Calculated properties

We ran HSE on beryllium incorporated on the silicon sublattice in β-SiC (3C polytype, charge -1, spin 1/2, about C3v symmetry, nucleus: Si with 4 C at 1.86 to 1.90 Å, 4.87 Å from the atom with the most spin, mean of 3 alike) (remark: the isotropic part lacks core polarization) and found that its ²⁹Si a$_{iso}$ is -4.99 MHz and its silicon-29 dipolar hyperfine coupling constant (A∥ − A$_{iso}$)/2 is -1.62 MHz.
We ran DD-PBE0 on HSE06 geometries on cadmium incorporated on the silicon sublattice in alpha-quartz SiO$_{2}$ (charge +2, spin 2, about C2 symmetry, nucleus: Si with 4 O at 1.60 to 1.63 Å, 3.59 Å from the atom with the most spin, mean of 2 alike) (remark: a lower, rearranged state exists; the ground state is unsure; the isotropic part lacks core polarization) and found that its ²⁹Si a$_{iso}$ is 0.57 MHz and its silicon-29 dipolar hyperfine coupling constant (A∥ − A$_{iso}$)/2 is -0.12 MHz.
When hafnium incorporated on the silicon sublattice neighboring a nitrogen-site vacancy in beta-Si$_{3}$N$_{4}$ (space group P6$_{3}$/m) (charge -2, spin 1/2, on the N site with 3 Si at a mean 1.74 Å, about Cs symmetry, nucleus: Si with 4 N at 1.68 to 1.75 Å, 3.03 Å from the atom with the most spin, mean of 2 alike) is calculated with HSE (remark: the isotropic part lacks core polarization), the ²⁹Si a$_{iso}$ is -9.51 MHz and the silicon-29 dipolar hyperfine coupling constant (A∥ − A$_{iso}$)/2 is -0.58 MHz.
When boron incorporated on the silicon sublattice neighboring the fluorine interstitial in zincblende Si$_{0.5}$Ge$_{0.5}$ (space group F$\bar{4}$3m) (an ordered alloy, charge -1, spin 1/2, about C3v symmetry, nucleus: Si with 4 Ge at 2.39 to 2.40 Å, 5.55 Å from the atom with the most spin, mean of 3 alike) is calculated with HSE (remark: this charge is never the stable one; probably depends on the cell's size; the isotropic part lacks core polarization), the ²⁹Si a$_{iso}$ is -37.3 MHz and the silicon-29 dipolar hyperfine coupling constant (A∥ − A$_{iso}$)/2 is -2.36 MHz.
When In on Si's site next to interstitial Ni in diamond cubic Si (space group Fd-3m) (charge 0, spin 1/2, about Cs symmetry, nucleus: Si with 1 Ni at 2.27 Å and 4 Si at 2.34 to 2.45 Å, 2.27 Å from the atom with the most spin) is calculated with DD-PBE0 on HSE06 geometries (remark: the isotropic part lacks core polarization), the ²⁹Si a$_{iso}$ is -5.37 MHz and the silicon-29 dipolar hyperfine coupling constant (A∥ − A$_{iso}$)/2 is -8.58 MHz.
When Ge on Al's site next to Si on Al's site in alpha-Al2O3 (space group R-3c) (charge -1, spin 1/2, about C3 symmetry, nucleus: Si with 6 O at 1.77 to 1.87 Å, part of the defect, 3.29 Å from the atom with the most spin) is calculated with PBEsol on HSE06 geometries (remark: this charge is never the stable one; the isotropic part lacks core polarization), the ²⁹Si a$_{iso}$ is 2.02 MHz and the silicon-29 dipolar hyperfine coupling constant (A∥ − A$_{iso}$)/2 is -0.48 MHz.
We ran HSE on Si on C's site next to a vacancy of C in C (space group Fd-3m) (charge +1, spin 1/2, about C2h symmetry, nucleus: Si with 6 C at 1.98 to 2.00 Å, part of the defect, 1.98 Å from the atom with the most spin) (remark: the isotropic part lacks core polarization) and found that its ²⁹Si a$_{iso}$ is 105 MHz and its silicon-29 dipolar hyperfine coupling constant (A∥ − A$_{iso}$)/2 is 2.35 MHz.